Simulation summary

rev-vdW-DF2 predicts that In 5-mer on clean Si(100) reconstructed p(2×2) with buckled dimers (lowest total energy among the structures sampled, no cluster-surface reaction) (remark: the same calculation in r2SCAN+rVV10 missed its lab check; the flat form isn't level) has a binding energy per atom relative to isolated adatoms (positive = bound) of 0.24 eV, a dissociation energy for loss of one atom as an isolated adatom of 0.50 eV, a mean adsorption energy per atom relative to free atoms (positive = exothermic) of 2.83 eV and a fragmentation energy into adsorbed clusters of 3 and 2 atoms of 0.45 eV.